Compound & Case & Functional & Remark & Result \\
\hline
CsCl-type RuAl(110) / about 10 Å of melt-quenched TiN / CsCl-type RuAl(110) junction & the lowest in energy of 3 small samples, listed from the bottom up, close-packed rows parallel & GGA-PBEsol & the same calculation in r2SCAN missed its lab check; a learned potential made the glass & W$_{sep}$ (rigid) at the weakest rigid cut 4.47 J m-2; work of separation after relaxation at the weakest rigid cleavage plane 2.93 J m-2; rigid work of separation (between the lower RuAl and the TiN) 4.46 J/m²; rigid work of separation (between the TiN and the upper RuAl) 4.47 J/m² \\
body-centred cubic W(110) / melt-quenched Ti$_2$ON / body-centred cubic W(110) structure with a Ti$_2$ON thickness near 10 Å & the lowest in energy of 3 small samples, listed from the bottom up, close-packed rows parallel & r²SCAN & this method missed its lab check; a learned potential made the glass; the film has reacted with the leads & W$_{sep}$ (rigid) at the weakest rigid cut 4.02 J m-2; work of separation after relaxation at the weakest rigid cleavage plane 1.80 J m-2; rigid W$_{sep}$ between the lower W and the Ti$_2$ON 5.84 J m-2; W$_{sep}$ (rigid), Ti$_2$ON to upper W 5.38 J m-2 \\
Al-terminated θ-CuAl2(110) / about 10 Å of melt-quenched TiN / Al-terminated θ-CuAl2(110) junction & the lowest in energy of 3 small samples, listed from the bottom up, close-packed rows parallel & RPBE & the same calculation in r2SCAN missed its lab check; a learned potential made the glass & W$_{sep}$ (rigid) at the weakest rigid cut 1.71 J m-2; work of separation after relaxation at the weakest rigid cleavage plane 1.24 J m-2; rigid work of separation (between the lower CuAl2 and the TiN) 1.71 J/m²; rigid work of separation (between the TiN and the upper CuAl2) 1.99 J/m² \\
hcp Ru(0001) / about 10 Å of melt-quenched TaN / hcp Ru(0001) junction & mean of 3 small samples, listed from the bottom up, close-packed rows parallel & r²SCAN & this method missed its lab check; a learned potential made the glass & W$_{sep}$ (rigid) at the weakest rigid cut 4.64 J m-2; work of separation after relaxation at the weakest rigid cleavage plane 2.34 J m-2 \\
the CsCl-type IrAl(110) / about 10 Å of melt-quenched TaN / CsCl-type IrAl(110) junction & the lowest in energy of 3 small samples, listed from the bottom up, close-packed rows parallel & RPBE & the same calculation in r2SCAN missed its lab check; a learned potential made the glass & W$_{sep}$ (rigid) at the weakest rigid cut 3.51 J m-2; work of separation after relaxation at the weakest rigid cleavage plane 3.06 J m-2; rigid work of separation (between the lower IrAl and the TaN) 4.25 J/m²; rigid work of separation (between the TaN and the upper IrAl) 3.95 J/m² \\
the fcc Rh(111) / about 15 Å of melt-quenched TaN / fcc Rh(111) junction & mean of 3 small samples, listed from the bottom up, close-packed rows parallel, the two leads aligned & r²SCAN & this method missed its lab check; a learned potential made the glass; it has moments that may be an artifact & W$_{sep}$ (rigid) at the weakest rigid cut 3.53 J m-2; work of separation after relaxation at the weakest rigid cleavage plane 3.35 J m-2 \\
the fcc Ir(111) / about 5 Å of melt-quenched TaN / fcc Ir(111) junction & the lowest in energy of 3 small samples, listed from the bottom up, close-packed rows parallel, the two leads twinned & GGA-PBEsol & the same calculation in r2SCAN missed its lab check; a learned potential made the glass & W$_{sep}$ (rigid) at the weakest rigid cut 2.68 J m-2; work of separation after relaxation at the weakest rigid cleavage plane 1.33 J m-2; rigid W$_{sep}$ between the lower Ir and the TaN 5.95 J m-2; W$_{sep}$ (rigid), TaN to upper Ir 6.08 J m-2 \\
body-centred cubic Mo(110) / melt-quenched TiN / body-centred cubic Mo(110) structure with a TiN thickness near 5 Å & the lowest in energy of 3 small samples, listed from the bottom up, close-packed rows parallel & r²SCAN & this method missed its lab check; a learned potential made the glass; the film has reacted with the leads & W$_{sep}$ (rigid) at the weakest rigid cut 5.12 J m-2; work of separation after relaxation at the weakest rigid cleavage plane 3.69 J m-2; rigid W$_{sep}$ between the lower Mo and the TiN 5.63 J m-2; W$_{sep}$ (rigid), TiN to upper Mo 5.39 J m-2 \\